Computed values

When oxygen vacancy in TiN(001)/a-Al2O3/TiN(001) stack with oxygen content raised by 5.2 atoms per nm² (mixed Al/Ti site (1 Al, 1 Ti), 2.1 Å from the electrode's outermost plane at interface 2, 8.6×10¹³ cm⁻²) is calculated with PBEsol (remark: one site in one model), the number of electrons transferred from the defect to the electrode (Bader) is 0.72.
When F on O's site in a stack of monoclinic HfO2(010) between TiN(001) electrodes (2.1 Å from the electrode's outer plane at interface 1, at a site bonded to 3 Hf + 1 Ti, 9.4×10¹³ per cm²) is calculated with r2SCAN (remark: one site in one model; includes another atom's leaving its site), the number of electrons transferred from the defect to the electrode (Bader) is 0.52, the d(F–Hf), shortest bond of the F atom is 2.1 angstrom and the Bader charge of the F atom is -0.79 e.
We ran HSE06 on V_O defect in a stack of a-HfO2 sandwiched between Ru(0001) electrodes (mixed Hf/Ru site (3 Hf, 1 Ru), 2.2 Å from the electrode's outermost plane at interface 1, 10.5×10¹³ cm⁻²) (remark: one site in one model; run without spin) and found that its number of electrons transferred from the defect to the electrode (Bader) is 0.96.
When H-for-O substitution in the W(110)/a-HfO2/W(110) stack (excess O: 6.2 nm⁻²) (mixed Hf/W site (1 Hf, 2 W), 1.3 Å from the electrode's outermost plane at interface 1, 8.8×10¹³ cm⁻²) is calculated with LAK (remark: one site in one model), the number of electrons transferred from the defect to the electrode (Bader) is 0.54 and the Bader charge of the H atom is -0.59 e.
When V_O in an Mo(110)/a-Al2O3/Mo(110) stack with 6.2 extra O atoms per nm² (3-fold Al-coordinated site in a-Al2O3, 9.6 Å from the electrode's outermost plane at interface 2, 8.9×10¹³ cm⁻²) is calculated with LAK (remark: one site in one model; unstable Bader basins), the number of electrons transferred from the defect to the electrode (Bader) is 0.00.
We ran LAK on F on O's site in a stack of amorphous HfO2 between Pt(111) electrodes (mixed Hf/Pt site (2 Hf, 1 Pt), 2.7 Å from the electrode's outermost plane at interface 1, 9.9×10¹³ cm⁻²) (remark: one site in one model; run without spin) and found that its number of electrons transferred from the defect to the electrode (Bader) is 0.47 and its Bader charge of the F atom is -0.81 e.
When interstitial O in a TaN(001)/a-HfO2/TaN(001) stack (2.1 Å from the outermost atomic plane of the electrode at interface 1, 8.0×10¹³ cm⁻²) is calculated with HSE06 (remark: one site in one model), the number of electrons transferred from the defect to the electrode (Bader) is -0.65 and the Bader charge of the O atom is -1.37 e.
When La_Zr in TiN(111)/o-Hf0.5Zr0.5O2/TiN(111) (O excess of 5.6 nm⁻²) (in orthorhombic Hf0.5Zr0.5O2, 5.2 Å from the outermost electrode plane at interface 1, site coordinated by 7 O, areal density 6.3×10¹³ cm⁻²) is calculated with LAK (remark: one site in one model), the number of electrons transferred from the defect to the electrode (Bader) is -0.42 and the Bader charge of the La atom is 2.11 e.
When F replacing O in the Ti3AlC(001)/m-HfO2(001)/Ti3AlC(001) MIM stack (mixed Hf/Ti site (2 Hf, 1 Ti), 2.7 Å from the electrode's outermost plane at interface 1, 7.5×10¹³ cm⁻²) is calculated with LAK (remark: one site in one model; the defect moves or rebonds away from this site), the number of electrons transferred from the defect to the electrode (Bader) is 0.10 and the Bader charge of the F atom is -0.85 e.
We ran LAK on interstitial H in a stack of monoclinic ZrO2(010) between TiN(001) electrodes (1.9 Å from the electrode's outer plane at interface 1, 9.2×10¹³ per cm²) (remark: one site in one model; the defect moves or rebonds away from this site) and found that its number of electrons transferred from the defect to the electrode (Bader) is -0.37 and its Bader charge of the H atom is -0.70 e.
We ran r2SCAN on N on O's site in a stack of amorphous HfO2 and amorphous SiO2 between TiN(001) electrodes with 1.7 more O per nm² (z = 2.1 Å from the electrode's outer plane, interface 2 (with amorphous SiO2), 1 Si + 1 Ti coordination, 8.6×10¹³ cm⁻²) (remark: one site in one model) and found that its number of electrons transferred from the defect to the electrode (Bader) is -0.22, its d(N–Si), shortest bond of the N atom is 1.67 angstrom and its Bader charge of the N atom is -1.69 e.
We ran r2SCAN on V_O in an Mo(110)/a-SiO2/Mo(110) stack with 1.8 extra O atoms per nm² (2-fold Si-coordinated site in a-SiO2, 3.6 Å from the electrode's outermost plane at interface 1, 8.9×10¹³ cm⁻²) (remark: one site in one model) and found that its number of electrons transferred from the defect to the electrode (Bader) is 0.00 and its closest Si-Si approach across the vacancy is 2.59 angstrom.
When F on O's site in a stack of amorphous SiO2 between Pt(111) electrodes (mixed Pt/Si site (2 Pt, 1 Si), 2.2 Å from the electrode's outermost plane at interface 1, 9.9×10¹³ cm⁻²) is calculated with HSE06 (remark: one site in one model; run without spin), the number of electrons transferred from the defect to the electrode (Bader) is 0.43 and the Bader charge of the F atom is -0.88 e.
We ran r2SCAN on an O vacancy in a stack of orthorhombic Hf0.5Zr0.5O2 between W(001) electrodes with 6.0 more O per nm² (in Hf0.5Zr0.5O2 (orthorhombic), d = 3.9 Å from the outer electrode plane at interface 2, bonded neighbors 2 Hf + 1 Zr, 7.5x10^13 cm^-2) (remark: one site in one model) and found that its number of electrons transferred from the defect to the electrode (Bader) is 0.84 and its minimum distance across the vacancy between its Zr and Hf neighbors is 3.92 angstrom.
We ran HSE06 on interstitial fluorine in an a-SiO2 stack contacted on both sides by TiN(001) electrodes, with an O excess of 1.7 nm⁻² (2.0 Å from the outermost atomic plane of the electrode at interface 1, 8.6×10¹³ cm⁻²) (remark: one site in one model) and found that its number of electrons transferred from the defect to the electrode (Bader) is -0.73 and its Bader charge of the F atom is -0.85 e.
We ran r2SCAN on an O vacancy in a stack of amorphous SiO2 between TaN(001) electrodes with 4.0 more O per nm² (8.0 Å from the electrode's outer plane at interface 2, in the amorphous SiO2, at a site bonded to 2 Si, 8.0×10¹³ per cm²) (remark: one site in one model; unstable Bader basins) and found that its number of electrons transferred from the defect to the electrode (Bader) is 0.01.